Computed values

Crystal & Case & Functional & Result \\
\hline
first intermediate in the aqueous cleavage of the Ge-H bond of GeH(GeH3)F-H (a cluster model of germanium) by OH⁻ & 3 further explicit waters, etchant at 1 mol/L, associative path; at this point: adduct & B3LYP-D4/C-PCM & r(Ge–H_leaving) 1.541 Å; new-bond length d(Ge–O) 1.968 Å; angle between the newly bound group and the leaving group at the reaction center 97 ° \\
gaseous GeH(CF3)⁻ & doublet, anion of: hydrido(trifluoromethyl)germanium & ωB97X-D3(BJ) & Ge–H interatomic distance 1.606 Å; Ge–C interatomic distance 2.083 Å; θ_C-Ge-H 90 ° \\
first transition state in the aqueous oxidation of the Ge-H bond of Ge(OH)3-H by HO2⁻ & 3 further explicit waters, etchant at 1 mol/L, multistep oxidation; at this point: Ge-O forms & B3LYP-D4/C-PCM & r(Ge–H_leaving) 1.522 Å; imaginary frequency magnitude 48 cm⁻¹; length of the partially formed Ge-O bond 2.948 Å; entering group–reaction centre–leaving group angle 72 ° \\
first transition state in the aqueous cleavage of the Ge-H bond of GeH(SiH3)(OH)-H (a cluster model of SiGe) by HF2⁻ & 3 further explicit waters, etchant at 1 mol/L, associative path; at this point: Ge-F forms and 2 H transfers & B3LYP-D4/C-PCM & r(Ge–H_leaving) 1.535 Å; imaginary frequency magnitude 332 cm⁻¹; length of the partially formed Ge-F bond 2.640 Å; entering group–reaction centre–leaving group angle 75 ° \\
transition structure for the gas-phase insertion reaction between GeH$_{4}$ and GeH$_{2}$ to give GeH$_{3}$GeH$_{3}$ & via the spin-singlet route & ωB97X-D3(BJ) & d(Ge–H) of the breaking bond 2.12 Å; MBO of the breaking Ge–H bond 0.19; forming Ge-Ge bond distance 2.61 Å; forming-bond Ge-Ge bond order (Mayer) 0.68; r_Ge–H (forming bond) 1.60 Å; MBO(Ge···H) for the bond being formed 0.74 \\
gaseous GeH(GeH3)⁺ & doublet, cation of: (germyl)hydridogermanium & ωB97X-D3(BJ) & distance from central Ge to ligand H 1.552 Å; Ge–Ge interatomic distance 2.500 Å; Ge-Ge-H angle (at the central atom) 119 degrees \\
second transition state in the aqueous oxidation of the Ge-H bond of Ge(OH)3-H by H2O2 & 3 further explicit waters, etchant at 1 mol/L, multistep oxidation; at this point: H-O forms, Ge-H breaks and O-O breaks & B3LYP-D4/C-PCM & r(Ge–H_leaving) 1.613 Å; imaginary frequency magnitude 718 cm⁻¹ \\
intermediate in the aqueous oxidation of the Ge-H bond of GeH(SiH3)F-H (a cluster model of SiGe) by HO2⁻ & 3 further explicit waters, etchant at 1 mol/L, multistep oxidation; at this point: adduct & B3LYP-D4/C-PCM & r(Ge–H_leaving) 1.539 Å; new-bond length d(Ge–O) 2.018 Å; angle between the newly bound group and the leaving group at the reaction center 86 ° \\